{"compound": "ErBi2O4Cl", "space_group": "P4/mmm, tetragonal", "system": "chlorine antisite on the oxygen site, under the most favorable growth conditions for the defect", "method": "r²SCAN with HSE06 band edges", "remark": "further charges may be stable", "formation energy with Fermi level at valence band top (charge +1) [eV]": 0.01}